DFT results

| formula | symmetry | theory | remark | energy of mixing from CoAg and CoPd in the R-3m structure [meV/atom] |
|---|---|---|---|---|
| rhombohedral PdAg₃Co₄ | R3̄m | PBEsol | doubtful: the cell and its end members may not have kept one structure | 9.857 |